Calculated properties

Q: What does GW (G0W0 from r2SCAN) give for orthorhombic KLi2Sb [Pmmn]?
A: The calculated Eg^dir is 1.917 eV.